Computed values

vdW-DF-cx predicts that Ag4Sn (R-3m) has a density of 9.86 g/cm³, an energy above competing phases of 100 meV/atom and a states at Fermi level of 0.29 per eV per atom. In experiments on Ag4Sn (Mg type (hP2), P63/mmc), the density is 10 g/cm³.
r²SCAN+U predicts that AlWO₄ (C2/m, No. 12) has a density of 7.67 g/cm³ and an energy above competing phases of -18 meV/atom. As measured, it has a density of 7.69 g/cm³ (single crystal).
r²SCAN+D4 gives AlVTe2O8 (P21/c) a density of 4.99 g/cm³ and an energy above competing phases of -2 meV/atom.
optB86b-vdW gives Ba₇O₆ (I4/mmm, No. 139) a density of 5.91 g/cm³, an energy above competing phases of 34 meV/atom and a states at Fermi level of 0.30 per eV per atom.
r2SCAN predicts that Zr₂CN (R3̄m, No. 166) has a density of 6.89 g/cm³, an energy above competing phases of -6 meV/atom and a states at Fermi level of 0.25 per eV per atom.
r2SCAN gives Be₆SiO₈ (Cmc2₁, No. 36) a density of 3.05 g/cm³, an energy above competing phases of 50 meV/atom and a cohesive energy of 6.29 eV/atom.
r2SCAN gives Ta₂N (P4₂/mnm, No. 136) a density of 15.40 g/cm³, an energy above competing phases of 157 meV/atom, a cohesive energy of 7.78 eV/atom and a states at Fermi level of 0.65 per eV per atom. Experimentally, Ta2N (P63/mmc) has a cohesive energy of 7.98 eV per atom (atomization enthalpy at 298 K, thermochemical cycle). Experimentally, Ta2N (hexagonal) has a density of 15.81 g/cm³.
r2SCAN gives Na₂InIrS₄ (P4₁22, No. 91) a density of 5.22 g/cm³, an energy above competing phases of 15 meV/atom and a cohesive energy of 3.91 eV/atom.
r2SCAN predicts that CaWN₂ (P6₃/mmc, No. 194) has a density of 9.32 g/cm³, an energy above competing phases of -80 meV/atom and a cohesive energy of 6.00 eV/atom.
r2SCAN gives Cu₈GeTeS₅ (Pmn2₁, No. 31) a density of 5.76 g/cm³ and a cohesive energy of 3.67 eV/atom.
r2SCAN gives Sr₂ZrO₄ (Pbca, No. 61) a density of 5.08 g/cm³, an energy above competing phases of 15 meV/atom and a cohesive energy of 6.35 eV/atom.
r²SCAN+rVV10 gives LaYSbTe (R3m, No. 160) a density of 6.23 g/cm³, an energy above competing phases of 13 meV/atom, a cohesive energy of 5.08 eV/atom and a states at Fermi level of 0.42 per eV per atom.
r²SCAN+rVV10 gives RbK₂InBi₂ (Ibam, No. 72) a density of 4.46 g/cm³, an energy above competing phases of 27 meV/atom and a cohesive energy of 2.20 eV/atom.
r2SCAN predicts that Nb₂AlC MAX phase (P6₃/mmc, No. 194) has a density of 6.41 g/cm³, an energy above competing phases of 1 meV/atom, a cohesive energy of 6.61 eV/atom and a states at Fermi level of 0.39 per eV per atom. As measured, it has a density of 6.5 g/cm³ (theoretical density from lattice parameters).
r²SCAN+U predicts that LiFeInWO₆ (P1, No. 1) has a density of 6.85 g/cm³ and an energy above competing phases of 61 meV/atom.
PBEsol predicts that Nb₂N (I4₁/amd, No. 141) has a density of 8.46 g/cm³, an energy above competing phases of 100 meV/atom and a states at Fermi level of 0.53 per eV per atom. Measurements on Nb2N (hexagonal close-packed, P63/mmc) find a density of 8.08 g/cm³ (pycnometry).
r2SCAN predicts that Ti₂O₂N (C2/c, No. 15) has a density of 4.41 g/cm³, an energy above competing phases of 145 meV/atom, a cohesive energy of 6.60 eV/atom and a states at Fermi level of 0.50 per eV per atom.
r²SCAN+rVV10 gives K₂Tl₄La₂SeS₅ (Pm, No. 6) (NSP calculation) a density of 5.36 g/cm³ and a cohesive energy of 4.10 eV/atom.
r2SCAN predicts that Hf3Nb5Cu3 (I4mm) has a density of 10.39 g/cm³, an energy above competing phases of 38 meV/atom, a cohesive energy of 5.78 eV/atom and a states at Fermi level of 1.02 per eV per atom.
r2SCAN gives ZrNiGe (Pnma, No. 62) a density of 7.93 g/cm³, an energy above competing phases of 33 meV/atom, a cohesive energy of 5.56 eV/atom and a states at Fermi level of 0.17 per eV per atom.
r²SCAN+rVV10 predicts that P₂S₃ (P2₁/c, No. 14) has a density of 2.32 g/cm³, an energy above competing phases of 26 meV/atom and a cohesive energy of 3.45 eV/atom.
r2SCAN predicts that MgZn4O5 (P3m1) has a density of 5.14 g/cm³, an energy above competing phases of 22 meV/atom and a cohesive energy of 4.06 eV/atom.
r2SCAN predicts that NaCaTi₂W₂Co₄GeAs₅ (Pm, No. 6) has a density of 7.25 g/cm³, an energy above competing phases of 54 meV/atom and a cohesive energy of 4.64 eV/atom.
r2SCAN gives AcBr₃ (R3̄c, No. 167) a density of 4.72 g/cm³, an energy above competing phases of 127 meV/atom and a cohesive energy of 4.15 eV/atom. Experiment gives AcBr3 (P63/m) a density of 5.85 g/cm³ (298 K).
r²SCAN+U gives Na₃CaFe₂(PO₄)₃ (C2/c, No. 15) a density of 3.46 g/cm³ and an energy above competing phases of 19 meV/atom.
r²SCAN+rVV10 gives PHF₄ (P2₁2₁2₁, No. 19) a density of 2.52 g/cm³, an energy above competing phases of 28 meV/atom and a cohesive energy of 3.85 eV/atom.
r2SCAN predicts that Ba₂HfTiO₆ (P4/mmm, No. 123) has a density of 7.24 g/cm³, an energy above competing phases of 16 meV/atom and a cohesive energy of 6.73 eV/atom.
r2SCAN predicts that Ag₃TaTe₄ (P4̄3m, No. 215) has a density of 6.29 g/cm³, an energy above competing phases of -51 meV/atom and a cohesive energy of 3.48 eV/atom.
r2SCAN gives Sc₄As₃Te (P6₃/mmc, No. 194) a density of 5.10 g/cm³, an energy above competing phases of 1 meV/atom, a cohesive energy of 4.95 eV/atom and a states at Fermi level of 0.23 per eV per atom.
r2SCAN gives PdH₄ (I4/mmm, No. 139) a density of 5.38 g/cm³, an energy above competing phases of 475 meV/atom, a cohesive energy of 2.25 eV/atom and a states at Fermi level of 0.11 per eV per atom.
r2SCAN predicts that Zn2GeON2 (I-4m2) has a density of 5.99 g/cm³, an energy above competing phases of 40 meV/atom and a cohesive energy of 3.94 eV/atom.
rev-vdW-DF2 gives Zr2SiAsSe2 (P-4m2) a density of 6.47 g/cm³, an energy above competing phases of 36 meV/atom and a states at Fermi level of 0.31 per eV per atom.